First-principles data

Crystal  Space group  System  expt.  Functional  Remark  CBM effective mass [m_0]
trigonal ordered PbZnS1.5Se0.5  P3m1  -  -  WC  -  0.41
chalcopyrite magnesium silicon phosphide  -  -1.6% strain applied along the [001] axis  -  PBEsol  -  0.35
21R-silicon carbide  -  [11-20]–[1-100] shear strain: +6.75%  unstrained SiC (6H, P63mc): electron mass 0.69 m_e  GFN1-xTB (tight binding)  -  0.57
rhombohedral AuSbSSe  R3m  P = 3 GPa  -  rSCAN  -  0.25
TiPt2S2Se4  -  2D slab, uniaxial ε = -1% along the shortest lattice translation  -  SCAN  doubtful: the k-points may have missed a band edge, or a crossing of bands  0.45
monoclinic K2P4S7  C2/c  -  -  MS2  -  0.93
trigonal ordered MoSe0.25Te1.75  P3m1  uniaxial ε_[1-100] = +1%, ε⊥ = 0  -  PBEsol  -  0.78
tetragonal MgAlLuO4  I4mm  -  -  PBEsol  -  0.27
rhombohedral InGaS3  R-3  -  -  PBE  doubtful: the gap is so narrow that the bands may be inverted  0.06
YSc3InN5  Cm  -  -  PBEsol  -  0.37
monoclinic In2AlBN4  Cm  -  -  PBE  -  0.14
Mg3Cd2O5  I4/mmm  -  -  PBEsol  -  0.23
rhombohedral Ti2Si3C5  R3m  biaxially strained by +3% in the (0001) plane  -  PBE  doubtful  0.94
trigonal Mg3H4O5  P-3m1  -2% strain applied along the [1-100] axis  -  r2SCAN+D3(BJ)  -  0.46
monoclinic ordered Ge0.5Si2.5N4  Pm  biaxially strained by -1.5% in the (001) plane  -  GFN1-xTB (tight binding)  -  0.83
SnPtS2Se2  -  2D slab, under an in-plane biaxial strain of -1.2%  -  PBE  doubtful: the result may have an error that comes from the set-up or the analysis  0.47